Computed values

Crystal & Space group & Case & Method & Result \\
\hline
trigonal BaCa$_2$Br$_6$ & P$\bar{3}$1m, No. 162 & -1.2% uniaxial deformation along [0001] & PET-OMat-S (machine-learned potential) & ΔE vs. the undeformed cell 0.206 meV atom⁻¹; uniaxial normal stress (compression negative) -0.153 GPa \\
YTeBr & Pmmn & +2% biaxial strain in the (001) plane & LDA & ΔE vs. the undeformed cell 6.742 meV atom⁻¹; mean biaxial stress (tension positive) 1.756 GPa \\
tetragonal ZrTe (zirconium monotelluride) & P4/nmm, No. 129 & ε$_{biax}$ = +1.2% in the (001) plane & optB88-vdW & ΔE vs. the undeformed cell 4.459 meV atom⁻¹; mean biaxial stress (tension positive) 2.176 GPa \\
CsAg2RhF6 & R-3 & +1.6% uniaxial strain along [11-20], other dimensions held & r2SCAN+rVV10+SOC & ΔE vs. the undeformed cell 1.085 meV atom⁻¹; uniaxial normal stress (compression negative) 1.249 GPa \\
thortveitite-type scandium digermanate & C2/m, No. 12 & ε$_{biax}$ = -1.5% in the (100) plane & MS1 & ΔE vs. the undeformed cell 3.420 meV atom⁻¹; mean biaxial stress (tension positive) -2.181 GPa \\
orthorhombic Mg$_2$SnGeN$_4$ & Pmn2$_1$, No. 31 & -1.5% strain along the [100] axis, no transverse cell relaxation & PBEsol & ΔE vs. the undeformed cell 2.516 meV atom⁻¹; uniaxial normal stress (compression negative) -4.259 GPa \\
ZnCN2 & R-3m & -1.6% biaxial strain in the (11-20) plane & PET-MAD-S 1.6 (machine-learned potential) & ΔE vs. the undeformed cell 4.592 meV atom⁻¹; mean biaxial stress (tension positive) -4.441 GPa \\
monoclinic Ba$_2$SrPbSe$_4$ & P2/m, No. 10 & ε$_{biax}$ = +1.5% in the (001) plane & LDA & ΔE vs. the undeformed cell 2.906 meV atom⁻¹; mean biaxial stress (tension positive) 0.972 GPa \\
orthorhombic Pb$_3$CdSSe$_3$ & Imm2, No. 44 & ε$_{biax}$ = +0.5% in the (001) plane & r2SCAN+rVV10 & ΔE vs. the undeformed cell 0.587 meV atom⁻¹; mean biaxial stress (tension positive) 0.691 GPa \\
B2PAs & Pmc21 & -1.2% biaxial strain in the (001) plane & PET-OMat-S (machine-learned potential) & ΔE vs. the undeformed cell 4.708 meV atom⁻¹; mean biaxial stress (tension positive) -5.028 GPa \\
trigonal Cd$_2$Hg$_4$STe$_5$ & P3m1, No. 156 & +0.5% uniaxial deformation along [1$\bar{1}$00] & r2SCAN & ΔE vs. the undeformed cell 0.060 meV atom⁻¹; uniaxial normal stress (compression negative) 0.142 GPa \\
tetragonal SiGe$_7$ & P$\bar{4}$m2, No. 115 & -3% strain along the [110] axis, no transverse cell relaxation & GFN1-xTB (tight binding) & ΔE vs. the undeformed cell 7.131 meV atom⁻¹; uniaxial normal stress (compression negative) -3.155 GPa \\
HfSnPtSe6 & R3 & -1.2% biaxial strain in the (0001) plane & rVV10 & ΔE vs. the undeformed cell 2.293 meV atom⁻¹; mean biaxial stress (tension positive) -1.213 GPa \\
trigonal RbNaTeCl$_6$ & P312, No. 149 & -3.6% strain along the [1$\bar{1}$00] axis, no transverse cell relaxation & r2SCAN & ΔE vs. the undeformed cell 2.858 meV atom⁻¹; uniaxial normal stress (compression negative) -0.780 GPa \\
tetragonal Sr$_2$OPo & P4/nmm, No. 129 & shear strain of +4.5% between the [001] and [110] directions & r2SCAN & ΔE vs. the undeformed cell 2.800 meV atom⁻¹; τ 0.708 GPa \\
Ba4Ge3O10 & I4/mmm & -1.5% uniaxial strain along [110] & PET-MAD-S 1.6+D3(BJ) (machine-learned potential) & ΔE vs. the undeformed cell 2.600 meV atom⁻¹; uniaxial normal stress (compression negative) -4.277 GPa \\